Simulation summary

Bi₂RuFeO₆ in R3, rhombohedral
functional: r2SCAN meta-GGA
remark: doubtful: it includes the strain energy of another functional's geometry
formation energy per atom: -1.27 eV/atom

BaCoSnTe₄ in I-4, tetragonal
functional: MS2
remark: doubtful: it includes the strain energy of another functional's geometry
formation energy per atom: -0.56 eV/atom

Pb₃Sn in C2/m, monoclinic
functional: r2SCAN meta-GGA
formation energy per atom: 0.06 eV/atom

CoAuTe4 in P21/c
functional: DFT (PBEsol)
remark: doubtful
formation energy per atom: -0.14 eV/atom

YScGaN₃ in Cmmm, orthorhombic
functional: PET-OMat-S (machine-learned potential)
formation energy per atom: -1.13 eV/atom

TaWC₂ in R-3m, rhombohedral
functional: DFT (PBE)
formation energy per atom: -0.21 eV/atom

Na₂AgF₄ in Cmmm, orthorhombic
functional: r2SCAN meta-GGA
remark: doubtful: it includes the strain energy of another functional's geometry
formation energy per atom: -2.13 eV/atom

magnesium iodide in P4/mmm, tetragonal
functional: PBE+D3(BJ)
formation energy per atom: -0.84 eV/atom
measured: MgI2 (P-3m1): formation enthalpy = -366.94 kJ/mol, or -1.2677 eV/atom (298 K)

In₃P₂Sb in P3m1, trigonal
functional: DFT (PBEsol)
formation energy per atom: -0.11 eV/atom

osbornite (titanium mononitride)
functional: DFT (PBE)
remark: doubtful
formation energy per atom: -1.70 eV/atom
measured: formation enthalpy = -336 kJ/mol (NaCl type, 298 K)

FePt3B4 in Pm
functional: DFT (PBEsol)
formation energy per atom: -0.06 eV/atom

PtNi₃Si₄ in R3, rhombohedral
functional: WC
remark: doubtful: it includes the strain energy of another functional's geometry
formation energy per atom: -0.42 eV/atom